First-principles data

InGaZnO4 in the amorphous phase, O atom (neighbours Ga at 1.90 Å (which has 4 O), Ga at 1.90 Å (4 O), Zn at 2.09 Å (4 O), Zn at 2.20 Å (5 O); 2.72 Å from the defect) at an O vacancy (charge +2; the missing O was bonded to 1 Ga and 3 Zn; nearest metals Zn at 2.1 Å, Zn at 2.6 Å, Zn at 2.7 Å, Ga at 2.9 Å and In at 3.5 Å), broadened by 1 eV, energy scale aligned to the experimental peak of ZnO
functional: r²SCAN with a full core hole
remark: not checked against measurements; a learned potential made the glass
σ_peak (O K-edge absorption, 1st of 3 peaks): 0.97 Mb
oxygen K-edge photoabsorption cross section at peak 2 of 3: 0.90 Mb
maximum cross-section of the 3rd of 3 peaks in the O K-edge absorption spectrum: 0.57 Mb

amorphous In-Zn-O with In:Zn = 1:3, O atom (bonded to 4 Zn at 1.94 to 2.22 Å), pristine, quenched model 4
functional: HSE06 on r²SCAN geometries
remark: such values missed their lab check; a learned potential made the glass
NQCC C_Q for ¹⁷O: 2.82 MHz

SiIN(CH3)2 adsorbed on Si-terminated tetragonal MoSi2(112)
functional: r²SCAN+rVV10//rev-vdW-DF2
remark: the same calculation in rev-vdW-DF2 missed its lab check; some starts fell apart, so it may be short-lived
formation energy with gas-phase CH4, NH3, SiH4, HI and H2 molecules as reference: -0.48 eV

surface reaction CH3NC(CH2)NCH2(ads) + O(ads) → CH3NC(CH2)NCH(ads) + OH(ads) on Ru(10-11)
functional: r²SCAN+rVV10//rev-vdW-DF2
remark: the same calculation in rev-vdW-DF2 missed its lab check
reaction barrier referenced to the separately adsorbed reactants: 1.38 eV

uncovered Ru(0001) compared with a SiOCH surrogate, methylated amorphous SiO2 carrying 2.8 Si-bound CH3 and 1.4 OH per nm², initial uptake of bis(ethylcyclopentadienyl)ruthenium after the inhibitor N,N-dimethylaniline (100 Pa; a full layer wherever it stays), at 10 Pa precursor
functional: transition-state theory on rev-vdW-DF2//r²SCAN+rVV10 (no better than guessing on published processes)
remark: this method missed its lab check on sticking probabilities; first steps on ideal surfaces, not a film's selectivity; one patch of a glass that a learned potential made; the limits are for a further step that takes 1 s or no time; the slab may have a lower form; this approach missed its lab check on selectivity; uptake on Ru(0001) is rough; uptake on SiOCH may be too high
log10 uptake-rate ratio, Ru(0001) over SiOCH, at 150 °C (lower bound): 5.7
upper bound for the uptake rate on Ru(0001) relative to that on SiOCH, as log10, at 150 °C: 8.6

amorphous In-Ga-Zn oxide (In:Ga:Zn = 2:1:1), O atom (neighbours Ga at 1.92 Å (which has 4 O), Zn at 2.00 Å (4 O), In at 2.14 Å (4 O), Zn at 2.24 Å (5 O); 2.98 Å from the defect) at an O vacancy (charge +1; the missing O was bonded to 3 In and 1 Zn; nearest metals In at 1.9 Å, Zn at 2.2 Å, In at 2.3 Å, In at 2.4 Å and Ga at 3.3 Å)
functional: LAK on r²SCAN geometries
remark: not checked against measurements; a learned potential made the glass; this form is never the stable one in HSE06
Fermi contact coupling A_iso of ¹⁷O: -50.7 MHz
¹⁷O hyperfine tensor eigenvalue closest to zero: -36.5 MHz
intermediate-magnitude principal value of the ¹⁷O hyperfine tensor: -36.6 MHz
¹⁷O HFC tensor principal value of greatest magnitude: -79.2 MHz

a free-standing (100) film of 6 cation layers cut from rutile (P42/mnm) TiO2, bare
functional: r²SCAN+rVV10
remark: this method missed its lab check
Δd_1,2/d_bulk (cation layers counted from the surface, average of both surfaces): -2.3 %
Δd_2,3/d_bulk (cation layers counted from the surface, average of both surfaces): 2.0 %
Δd_3,4/d_bulk (cation layers counted from the surface, average of both surfaces): -1.1 %

reaction Rh(MeCp)(chd)* → Rh(cyclo[C(CH2)CHCHCHCH])(chd)* + H* on Rh(211), chd: 1,3-cyclohexadiene
functional: harmonic transition-state theory on RPBE//rev-vdW-DF2
remark: a bond is so stretched that an adsorbate may be little more than its pieces
log10 of the reverse reaction rate per site in s⁻¹ at unit coverages and 300 °C: -5.6

ordered Hf0.5Zr0.5O2 (P-1, triclinic), carbon interstitial (C_i), ordered phase of the alloy
functional: DD-RSH-CAM
remark: a further charge may be stable; a lower state may be missing; this method missed its lab check
most positive stable charge: 4 e
lowest stable charge state: 0.00 e

Ge(100)-(2×1), with one OH and one H on each dimer, and every OH on the same side of the row, band of the torsion of OH bonded to Ge (the higher in wavenumber of 2 such; one mode per cell) at the reacting site after the step O-H* + SiMe3(NMe2) → O-SiMe3* + HNMe2, 1.3 nm² cell
functional: r²SCAN+rVV10
remark: not checked against measurements; this method's intensities are noisy on Si and Ge, and weak ones by twofold or more; the product may have lower forms
surface-normal component of the infrared intensity per cell: 3.5 km/mol

CHNCH2CH2N/NiAl(110) with mixed Al/Ni termination
functional: RPBE//rev-vdW-DF2
remark: the same calculation in rev-vdW-DF2 missed its lab check
ΔEf (vs. CH4(g), NH3(g), H2(g)): 5.42 eV

gas-phase reaction TiCl3(NH2) → TiCl2(NH2) + Cl
functional: CCSD(T)//PBE0-D3(BJ)
DH_298 (bond dissociation enthalpy): 388.4 kJ/mol

wurtzite-structure Al0.67Sc0.33N containing 8.33 at.% magnesium and 8.33 at.% silicon relative to total cations, fully relaxed Al24Sc16Si4Mg4N48 supercell, one special quasi-random structure
functional: DFT-HSE06
remark: the same calculation in r2SCAN+rVV10 missed its lab check
electronic dielectric constant in the basal plane: 4.75
extraordinary component of the high-frequency dielectric tensor, E ∥ c: 4.98

Al2O3 on GaAs(001) (As-term.), Al atom (bonded to 5 O at 1.74 to 2.08 Å; 5.2 Å into the amorphous Al2O3 from the interface) in a stack
functional: PBEsol ΔSCF on HSE06 geometries
remark: atoms' shifts narrowly missed their lab check; one small model of the interface; the frozen core made Al's shifts 12% off in test molecules
Al 2p core-level shift with respect to the mean binding energy in the a-Al2O3 interior: 0.07 eV
initial-state Al 2p CLS (vs. a-Al2O3 interior average): 0.04 eV
Al 2p binding-energy shift due to final-state effects (reference: average line inside the amorphous Al2O3 film): 0.03 eV

Mo3S3Br (R-3, rhombohedral), r2SCAN-optimized geometry
functional: HSE06 + Boltzmann transport with a constant mean free path
remark: not checked against measurements
[ρ(B) − ρ(0)]/ρ(0) (orbital, B ⊥ J, mean of three axes, Bλ = 100 T nm): 1.2 %
[ρ(B) − ρ(0)]/ρ(0) (orbital, B ⊥ J, mean of three axes, Bλ = 1000 T nm): 35 %
orbital contribution to the longitudinal magnetoresistance at Bλ = 100 T nm, averaged over x, y and z: 0.91 %
orbital contribution to the longitudinal magnetoresistance at Bλ = 1000 T nm, averaged over x, y and z: 20 %

single Al_Si defect 1.5 Å beneath the Si-terminated CoSi2(111) surface
functional: r²SCAN+rVV10 on rescaled rev-vdW-DF2 geometries
remark: the same calculation in rev-vdW-DF2 missed its lab check on pure metals; the thin clean slab is slightly more stable with its upper planes slid
Al_Si defect formation energy with chemical potentials from solid Al and solid Si: 0.27 eV
segregation energy relative to the equivalent site 6.1 Å below the surface (negative if this site is favored): 0.02 eV

NiSi (Pnma), free-standing 0.67 nm thick (010) film, 4 atomic layers, with 3.5 N atoms/nm² adsorbed in an ordered layer on the top face, 300 K, current along [100]
functional: DFT-r2SCAN
remark: not checked against measurements
ballistic conductance per unit width G/W: 3.68 G₀/nm
area-normalized ballistic conductance: 0.428 ×10¹⁵ S/m²
ballistic conductance per unit area relative to bulk: 0.661
conductivity ratio σ/σ_bulk assuming equal, constant relaxation times: 0.371
ballistic conductance relative to the clean film along the same crystal direction: 0.627

2H-AlN, native nitrogen interstitial (N_i), charge +1, spin 1, about Cs symmetry, nucleus: N with 4 Al at 1.84 to 1.91 Å, 2.78 Å from the atom with the most spin, mean of 6 alike
functional: DFT-HSE06
isotropic hyperfine parameter A_iso of ¹⁴N: 2.71 MHz
nitrogen-14 anisotropic hyperfine parameter (A∥ − a)/2: 0.88 MHz
CQ(¹⁴N): -0.41 MHz
ηQ: 0.57
Voronoi spin population of the atom: 0.028 electrons
net s-electron spin within the atom's projector augmented-wave sphere: 0.002 electrons

the gas-phase dissociative ionization e⁻ + NiCl2 → NiCl⁺ + Cl + 2 e⁻
functional: PBE0-D3(BJ)//ωB97X-D3(BJ)
remark: not checked against measurements
minimum energy thermochemically required for the reaction at 0 K: 12.95 eV

hexagonal BN, cobalt interstitial (Co_i)
functional: r²SCAN+rVV10 with HSE06 band edges
remark: a lower state may be missing; less sure for a partly filled d or f shell; the host's gap may be too narrow
ε(1+/0) − Ev: 3.98 eV
Ec − ε(1+/0): 1.54 eV
ε(0/1-) − Ev: 4.31 eV
Ec − ε(0/1-): 1.21 eV

polar o-HfO2 with 6.25% of the cations replaced by La and 1.56% of the O sites left vacant as compensation, (001) thin film under -1% biaxial strain, one quasirandom Hf30La2O63 supercell
functional: DFT-PBEsol
remark: not checked against measurements
mean static relative permittivity at constant strain: 22.5
low-frequency dielectric constant along the growth direction at constant strain: 23.6
direction-averaged optical permittivity: 5.12
εa at fixed strain (static, long axis): 20.1
ε22(0), electronic plus ionic, at fixed strain: 23.7
κ along the polar axis c (static, fixed strain): 23.6

Ge-doped GaN (P63mc, 2.08% of Ga sites substituted, 9.2×10²⁰ cm⁻³), neutral dopants arranged periodically, fixed undoped r2SCAN cell, without spin-orbit interaction
functional: LAK on r²SCAN geometries
remark: not checked against measurements
ΔE_VBM (doped minus undoped, host cores aligned): -0.037 eV
spectral weight PKm(k) of the valence band edge state: 98 %
Ge contribution to the valence band maximum: 0.1 %
host-core-aligned shift of the conduction band minimum (CBM) with doping: -0.085 eV
remaining spectral weight at the bottom of the conduction band: 99 %
Ge character of the CBM: 1.7 %

a free-standing (-111) film of 6 cation layers cut from monoclinic (P21/c) ZrO2, bare, doped with 2 La for Zr and 1 O vacancy per 44 Å² cell, dopants in the outermost cation layer
functional: r²SCAN+rVV10
remark: not checked against measurements
⟨ECoN⟩ of La: 5.45
average La bond length: 2.363 Å
average Bader charge on the lanthanum atoms: 2.13 e
minimum La–La separation: 3.65 Å
shortest La–vacancy distance d(La–V_O): 1.99 Å
mean Δ(bond vector) far from dopants: 0.01 Å

wurtzite AlN with Zn on 8.33% of the cation sites and Hf on 8.33% of the cation sites, (0001) film at +2% biaxial strain, one quasi-random Al40Zn4Hf4N48 cell
functional: DFT-r2SCAN
remark: not checked against measurements
longitudinal acoustic velocity along c (open circuit): 8.61 km/s

Al(N(CH3)2)2I/γ-TiAl(110) (Al-terminated)
functional: RPBE//rev-vdW-DF2
remark: the same calculation in rev-vdW-DF2 missed its lab check on binding energies
adsorption free energy in the harmonic approximation at 200 °C and 10 Pa: 0.23 eV
adsorption free energy in the harmonic approximation at 300 °C and 10 Pa: 0.55 eV
adsorption free energy in the harmonic approximation at 400 °C and 10 Pa: 0.88 eV

additional H atom in a-TiN, no ZPVE, mean of per-cell values
functional: RPBE on rescaled r²SCAN geometries
remark: not checked against measurements; a learned potential made the glass
solution energy E_sol at the lowest-energy site (per atom, referenced to H2 gas): -0.46 eV

clean Mo(110), reaction Mo(PhEt)2 → Mo(PhEt)* + PhEt* (Mo(PhEt)2 = bis(ethylbenzene)molybdenum) at a full inhibitor layer of butanal (bound by butanal → C4H7O* + ½ H2; 5.9 per nm²), A = 1.54 nm², P = 10 Pa
functional: transition-state theory on optB88-vdW//r²SCAN+rVV10
remark: not checked against measurements; a surface atom is drawn up, over an unknown barrier; from a constrained structure, not a true saddle; the final products' energy is unknown; with estimated vibrations
common logarithm of the net per-site reaction rate in s⁻¹ at 150 °C, competition from other reactions ignored: -91.1
common logarithm of the net per-site reaction rate in s⁻¹ at 250 °C, competition from other reactions ignored: -73.9
common logarithm of the net per-site reaction rate in s⁻¹ at 350 °C, competition from other reactions ignored: -62.2

the gas-phase abstraction NbBr5 + SiCl3 → NbBr4 + SiBrCl3
functional: CCSD(T)//ωB97X-D3(BJ)
remark: the same calculation in ωB97M-V missed its lab check on transition metals' reaction enthalpies
heat of reaction ΔH at 298 K: -177.9 kJ/mol

YAu (Cmcm, orthorhombic), structure optimized with r2SCAN, axes chosen so that b > c > a
functional: LAK
vF (Fermi-surface average): 4.61 ×10⁵ m/s

gaseous CrI3, name: chromium triiodide
functional: ωB97X-D3(BJ)
zero-point vibrational energy (ZPVE): 0.060 eV

β-ZrF4(100) surface, reaction ZrI4* → Zr vacancy + ZrI4(g) at a top Zr atom (originally bonded to 6 F), 1.54 nm² surface cell
functional: ωB97M-V//r²SCAN+rVV10
remark: not checked against measurements
desorption energy (E_des) of the etch product: 1.49 eV

a-SiO2 with a surface OH coverage of 4.1 per nm², reaction MoF6 → MoF5* + F* at a full inhibitor layer of acetic acid (bound by AcOH + OH* → C2H3O2* + H2O; 3.4 per nm²), 1.45 nm² supercell
functional: rev-vdW-DF2//r²SCAN+rVV10
remark: not checked against measurements; an unconfirmed saddle; one patch of a glass that a learned potential made; the slab has a lower form
apparent activation energy relative to the separated reactants: 1.16 eV
activation energy from the adsorbed state: 1.41 eV